Relaxed structures from a DFT study of CF2 adsorbed on diamond(111), with one H on each top C atom

They can include metastable forms and reference structures, such as a clean host or a free molecule. Learned potentials proposed many of the starting structures, and made any amorphous part.

A slab (C97F2H32), relaxed in r2SCAN+rVV10 with the first 48 atoms held:
131
Lattice="10.0616 0 0 -5.0308 8.7136 0 0 0 24" pbc="T T F"
H 1.258 0.726 5
H 3.773 0.726 5
H 6.288 0.726 5
H 8.804 0.726 5
H 0 2.905 5
H 2.515 2.905 5
H 5.031 2.905 5
H 7.546 2.905 5
H -1.258 5.083 5
H 1.258 5.083 5
H 3.773 5.083 5
H 6.288 5.083 5
H -2.515 7.261 5
H 0 7.261 5
H 2.515 7.261 5
H 5.031 7.261 5
C 1.258 0.726 6.101
C 3.773 0.726 6.101
C 6.288 0.726 6.101
C 8.804 0.726 6.101
C 0 2.905 6.101
C 2.515 2.905 6.101
C 5.031 2.905 6.101
C 7.546 2.905 6.101
C -1.258 5.083 6.101
C 1.258 5.083 6.101
C 3.773 5.083 6.101
C 6.288 5.083 6.101
C -2.515 7.261 6.101
C 0 7.261 6.101
C 2.515 7.261 6.101
C 5.031 7.261 6.101
C 0 0 6.615
C 2.515 0 6.615
C 5.031 0 6.615
C 7.546 0 6.615
C -1.258 2.178 6.615
C 1.258 2.178 6.615
C 3.773 2.178 6.615
C 6.288 2.178 6.615
C -2.515 4.357 6.615
C 0 4.357 6.615
C 2.515 4.357 6.615
C 5.031 4.357 6.615
C -3.773 6.535 6.615
C -1.258 6.535 6.615
C 1.258 6.535 6.615
C 3.773 6.535 6.615
C 0 0 8.155
C 2.515 0 8.155
C 5.031 0 8.155
C 7.546 0 8.155
C -1.258 2.178 8.155
C 1.258 2.178 8.155
C 3.773 2.178 8.155
C 6.288 2.178 8.155
C -2.516 4.357 8.155
C 0 4.357 8.155
C 2.515 4.357 8.155
C 5.031 4.357 8.155
C -3.773 6.535 8.155
C -1.258 6.535 8.156
C 1.258 6.535 8.156
C 3.773 6.535 8.155
C 0 1.452 8.667
C 2.515 1.452 8.668
C 5.031 1.452 8.668
C 7.546 1.452 8.668
C -1.258 3.631 8.667
C 1.258 3.631 8.667
C 3.773 3.631 8.668
C 6.288 3.631 8.668
C -2.515 5.809 8.668
C 0 5.809 8.668
C 2.515 5.809 8.668
C 5.031 5.809 8.668
C -3.773 7.987 8.668
C -1.258 7.987 8.668
C 1.258 7.987 8.668
C 3.773 7.987 8.668
C 0 1.452 10.214
C 2.515 1.452 10.215
C 5.031 1.452 10.216
C 7.546 1.452 10.215
C -1.258 3.631 10.215
C 1.258 3.631 10.215
C 3.773 3.631 10.215
C 6.288 3.631 10.216
C -2.516 5.809 10.216
C 0 5.809 10.216
C 2.515 5.809 10.216
C 5.031 5.809 10.216
C -3.773 7.987 10.215
C -1.258 7.987 10.216
C 1.258 7.987 10.216
C 3.773 7.987 10.215
C 1.258 0.726 10.701
C 3.773 0.726 10.703
C 6.288 0.726 10.703
C 8.804 0.726 10.701
C 0 2.905 10.7
C 2.515 2.904 10.702
C 5.031 2.904 10.703
C 7.546 2.904 10.702
C -1.258 5.083 10.703
C 1.258 5.083 10.703
C 3.773 5.083 10.703
C 6.288 5.083 10.703
C -2.516 7.261 10.703
C 0 7.261 10.703
C 2.516 7.261 10.703
C 5.031 7.262 10.703
H 1.256 0.721 11.805
H 3.772 0.726 11.807
H 6.289 0.726 11.807
H 8.805 0.721 11.805
H 0 2.909 11.804
H 2.515 2.905 11.807
H 5.031 2.905 11.807
H 7.546 2.905 11.807
H -1.258 5.082 11.807
H 1.258 5.082 11.807
H 3.773 5.083 11.807
H 6.288 5.083 11.807
H -2.517 7.262 11.807
H 0 7.261 11.807
H 2.517 7.262 11.807
H 5.031 7.265 11.807
C 0.046 1.256 14.239
F -0.987 2.045 14.367
F 1.078 2.047 14.371

A slab (C97F2H32), relaxed in r2SCAN+rVV10 with the first 48 atoms held:
131
Lattice="10.0616 0 0 -5.0308 8.7136 0 0 0 24" pbc="T T F"
H 1.258 0.726 5
H 3.773 0.726 5
H 6.288 0.726 5
H 8.804 0.726 5
H 0 2.905 5
H 2.515 2.905 5
H 5.031 2.905 5
H 7.546 2.905 5
H -1.258 5.083 5
H 1.258 5.083 5
H 3.773 5.083 5
H 6.288 5.083 5
H -2.515 7.261 5
H 0 7.261 5
H 2.515 7.261 5
H 5.031 7.261 5
C 1.258 0.726 6.101
C 3.773 0.726 6.101
C 6.288 0.726 6.101
C 8.804 0.726 6.101
C 0 2.905 6.101
C 2.515 2.905 6.101
C 5.031 2.905 6.101
C 7.546 2.905 6.101
C -1.258 5.083 6.101
C 1.258 5.083 6.101
C 3.773 5.083 6.101
C 6.288 5.083 6.101
C -2.515 7.261 6.101
C 0 7.261 6.101
C 2.515 7.261 6.101
C 5.031 7.261 6.101
C 0 0 6.615
C 2.515 0 6.615
C 5.031 0 6.615
C 7.546 0 6.615
C -1.258 2.178 6.615
C 1.258 2.178 6.615
C 3.773 2.178 6.615
C 6.288 2.178 6.615
C -2.515 4.357 6.615
C 0 4.357 6.615
C 2.515 4.357 6.615
C 5.031 4.357 6.615
C -3.773 6.535 6.615
C -1.258 6.535 6.615
C 1.258 6.535 6.615
C 3.773 6.535 6.615
C 0 0 8.155
C 2.515 0 8.155
C 5.031 0 8.155
C 7.546 0 8.155
C -1.258 2.178 8.155
C 1.258 2.179 8.155
C 3.773 2.178 8.155
C 6.288 2.178 8.155
C -2.515 4.357 8.155
C 0 4.357 8.155
C 2.515 4.357 8.156
C 5.031 4.357 8.155
C -3.773 6.535 8.155
C -1.258 6.535 8.156
C 1.258 6.535 8.155
C 3.773 6.535 8.155
C 0 1.452 8.666
C 2.515 1.452 8.668
C 5.031 1.452 8.668
C 7.546 1.452 8.667
C -1.258 3.631 8.668
C 1.258 3.631 8.668
C 3.773 3.631 8.668
C 6.288 3.631 8.668
C -2.515 5.809 8.668
C 0 5.809 8.668
C 2.515 5.809 8.668
C 5.031 5.809 8.668
C -3.773 7.987 8.668
C -1.258 7.987 8.668
C 1.258 7.987 8.668
C 3.773 7.987 8.667
C 0.001 1.453 10.214
C 2.515 1.452 10.216
C 5.031 1.452 10.215
C 7.546 1.453 10.215
C -1.258 3.631 10.215
C 1.257 3.63 10.216
C 3.773 3.631 10.216
C 6.288 3.631 10.216
C -2.515 5.809 10.216
C 0 5.809 10.216
C 2.515 5.809 10.216
C 5.031 5.809 10.215
C -3.773 7.988 10.215
C -1.258 7.987 10.216
C 1.257 7.987 10.215
C 3.773 7.987 10.215
C 1.257 0.726 10.703
C 3.773 0.726 10.703
C 6.288 0.726 10.702
C 8.804 0.727 10.695
C 0 2.904 10.704
C 2.515 2.904 10.703
C 5.031 2.904 10.703
C 7.546 2.905 10.703
C -1.258 5.083 10.703
C 1.258 5.083 10.703
C 3.773 5.083 10.703
C 6.289 5.083 10.703
C -2.516 7.261 10.703
C 0 7.261 10.703
C 2.515 7.261 10.702
C 5.031 7.261 10.702
H 1.254 0.728 11.807
H 3.773 0.726 11.807
H 6.286 0.726 11.806
H 8.812 0.735 11.802
H -0.001 2.9 11.807
H 2.515 2.904 11.807
H 5.031 2.904 11.807
H 7.548 2.904 11.807
H -1.258 5.082 11.807
H 1.257 5.082 11.807
H 3.773 5.083 11.807
H 6.289 5.083 11.807
H -2.516 7.262 11.807
H 0 7.261 11.807
H 2.514 7.261 11.807
H 5.033 7.261 11.806
C 8.91 0.822 14.17
F 7.615 0.892 14.346
F 4.162 8.27 14.345

A slab (C97F2H32), relaxed in r2SCAN+rVV10 with the first 48 atoms held:
131
Lattice="10.0616 0 0 -5.0308 8.7136 0 0 0 24" pbc="T T F"
H 1.258 0.726 5
H 3.773 0.726 5
H 6.288 0.726 5
H 8.804 0.726 5
H 0 2.905 5
H 2.515 2.905 5
H 5.031 2.905 5
H 7.546 2.905 5
H -1.258 5.083 5
H 1.258 5.083 5
H 3.773 5.083 5
H 6.288 5.083 5
H -2.515 7.261 5
H 0 7.261 5
H 2.515 7.261 5
H 5.031 7.261 5
C 1.258 0.726 6.101
C 3.773 0.726 6.101
C 6.288 0.726 6.101
C 8.804 0.726 6.101
C 0 2.905 6.101
C 2.515 2.905 6.101
C 5.031 2.905 6.101
C 7.546 2.905 6.101
C -1.258 5.083 6.101
C 1.258 5.083 6.101
C 3.773 5.083 6.101
C 6.288 5.083 6.101
C -2.515 7.261 6.101
C 0 7.261 6.101
C 2.515 7.261 6.101
C 5.031 7.261 6.101
C 0 0 6.615
C 2.515 0 6.615
C 5.031 0 6.615
C 7.546 0 6.615
C -1.258 2.178 6.615
C 1.258 2.178 6.615
C 3.773 2.178 6.615
C 6.288 2.178 6.615
C -2.515 4.357 6.615
C 0 4.357 6.615
C 2.515 4.357 6.615
C 5.031 4.357 6.615
C -3.773 6.535 6.615
C -1.258 6.535 6.615
C 1.258 6.535 6.615
C 3.773 6.535 6.615
C 0 0 8.155
C 2.516 0 8.155
C 5.031 0 8.156
C 7.546 0 8.155
C -1.258 2.178 8.155
C 1.258 2.178 8.155
C 3.773 2.178 8.155
C 6.288 2.178 8.156
C -2.515 4.357 8.155
C 0 4.357 8.155
C 2.515 4.357 8.155
C 5.031 4.357 8.155
C -3.773 6.535 8.155
C -1.258 6.535 8.155
C 1.258 6.535 8.155
C 3.773 6.535 8.155
C 0 1.452 8.668
C 2.515 1.452 8.668
C 5.031 1.452 8.668
C 7.546 1.452 8.668
C -1.258 3.631 8.668
C 1.258 3.631 8.668
C 3.773 3.631 8.668
C 6.288 3.631 8.668
C -2.515 5.809 8.668
C 0 5.809 8.668
C 2.515 5.809 8.668
C 5.031 5.809 8.667
C -3.773 7.987 8.667
C -1.258 7.987 8.668
C 1.258 7.987 8.668
C 3.773 7.987 8.666
C 0 1.452 10.215
C 2.515 1.452 10.216
C 5.031 1.452 10.216
C 7.546 1.452 10.216
C -1.258 3.631 10.216
C 1.258 3.631 10.215
C 3.773 3.631 10.215
C 6.288 3.63 10.215
C -2.515 5.809 10.215
C 0 5.809 10.215
C 2.515 5.809 10.215
C 5.03 5.808 10.215
C -3.773 7.988 10.215
C -1.258 7.987 10.215
C 1.258 7.987 10.216
C 3.772 7.988 10.214
C 1.257 0.726 10.703
C 3.773 0.726 10.703
C 6.289 0.726 10.703
C 8.804 0.726 10.703
C 0 2.904 10.703
C 2.515 2.905 10.703
C 5.031 2.905 10.703
C 7.546 2.904 10.703
C -1.258 5.083 10.703
C 1.258 5.083 10.703
C 3.772 5.083 10.703
C 6.289 5.083 10.702
C -2.515 7.261 10.702
C 0 7.261 10.703
C 2.516 7.261 10.703
C 5.03 7.261 10.694
H 1.256 0.726 11.807
H 3.773 0.726 11.807
H 6.289 0.726 11.807
H 8.805 0.722 11.807
H 0 2.904 11.807
H 2.515 2.905 11.807
H 5.031 2.905 11.807
H 7.546 2.904 11.807
H -1.258 5.083 11.807
H 1.258 5.083 11.807
H 3.771 5.082 11.806
H 6.29 5.082 11.807
H -2.513 7.261 11.806
H 0 7.261 11.807
H 2.519 7.263 11.807
H 5.021 7.269 11.802
C 4.969 7.263 14.137
F 4.976 5.963 14.293
F -3.845 7.618 14.313

A slab (C97F2H32), relaxed in r2SCAN+rVV10 with the first 48 atoms held:
131
Lattice="10.0616 0 0 -5.0308 8.7136 0 0 0 24" pbc="T T F"
H 1.258 0.726 5
H 3.773 0.726 5
H 6.288 0.726 5
H 8.804 0.726 5
H 0 2.905 5
H 2.515 2.905 5
H 5.031 2.905 5
H 7.546 2.905 5
H -1.258 5.083 5
H 1.258 5.083 5
H 3.773 5.083 5
H 6.288 5.083 5
H -2.515 7.261 5
H 0 7.261 5
H 2.515 7.261 5
H 5.031 7.261 5
C 1.258 0.726 6.101
C 3.773 0.726 6.101
C 6.288 0.726 6.101
C 8.804 0.726 6.101
C 0 2.905 6.101
C 2.515 2.905 6.101
C 5.031 2.905 6.101
C 7.546 2.905 6.101
C -1.258 5.083 6.101
C 1.258 5.083 6.101
C 3.773 5.083 6.101
C 6.288 5.083 6.101
C -2.515 7.261 6.101
C 0 7.261 6.101
C 2.515 7.261 6.101
C 5.031 7.261 6.101
C 0 0 6.615
C 2.515 0 6.615
C 5.031 0 6.615
C 7.546 0 6.615
C -1.258 2.178 6.615
C 1.258 2.178 6.615
C 3.773 2.178 6.615
C 6.288 2.178 6.615
C -2.515 4.357 6.615
C 0 4.357 6.615
C 2.515 4.357 6.615
C 5.031 4.357 6.615
C -3.773 6.535 6.615
C -1.258 6.535 6.615
C 1.258 6.535 6.615
C 3.773 6.535 6.615
C 0 0 8.155
C 2.515 0 8.155
C 5.031 0 8.155
C 7.546 0 8.155
C -1.258 2.178 8.155
C 1.258 2.178 8.155
C 3.773 2.178 8.155
C 6.288 2.178 8.155
C -2.515 4.357 8.155
C 0 4.357 8.155
C 2.515 4.357 8.155
C 5.031 4.357 8.155
C -3.773 6.535 8.155
C -1.258 6.535 8.155
C 1.258 6.535 8.155
C 3.773 6.535 8.155
C 0 1.452 8.668
C 2.515 1.452 8.668
C 5.031 1.452 8.668
C 7.546 1.452 8.668
C -1.258 3.631 8.668
C 1.258 3.631 8.667
C 3.773 3.631 8.667
C 6.288 3.631 8.668
C -2.515 5.809 8.668
C 0 5.809 8.668
C 2.515 5.809 8.667
C 5.031 5.809 8.667
C -3.773 7.987 8.668
C -1.258 7.987 8.668
C 1.258 7.987 8.668
C 3.773 7.987 8.668
C 0 1.452 10.216
C 2.515 1.452 10.215
C 5.031 1.452 10.215
C 7.546 1.452 10.216
C -1.258 3.631 10.216
C 1.257 3.63 10.214
C 3.773 3.63 10.215
C 6.288 3.631 10.215
C -2.515 5.809 10.216
C 0 5.809 10.215
C 2.515 5.809 10.215
C 5.031 5.809 10.215
C -3.773 7.987 10.216
C -1.258 7.987 10.216
C 1.257 7.987 10.215
C 3.773 7.988 10.215
C 1.258 0.726 10.703
C 3.773 0.726 10.703
C 6.288 0.726 10.703
C 8.804 0.726 10.703
C 0 2.905 10.703
C 2.515 2.905 10.701
C 5.031 2.904 10.703
C 7.546 2.905 10.703
C -1.258 5.083 10.703
C 1.257 5.082 10.7
C 3.773 5.083 10.7
C 6.288 5.083 10.702
C -2.516 7.261 10.703
C 0 7.261 10.703
C 2.515 7.261 10.703
C 5.031 7.261 10.702
H 1.258 0.727 11.807
H 3.773 0.727 11.807
H 6.288 0.726 11.807
H 8.804 0.726 11.807
H 0.003 2.907 11.807
H 2.51 2.904 11.805
H 5.031 2.904 11.807
H 7.546 2.905 11.807
H -1.256 5.082 11.807
H 1.254 5.078 11.805
H 3.777 5.085 11.804
H 6.288 5.083 11.807
H -2.516 7.261 11.807
H 0 7.261 11.807
H 2.515 7.262 11.807
H 5.03 7.261 11.807
C 2.311 4.328 14.214
F 2.488 5.617 14.342
F 3.506 3.818 14.356
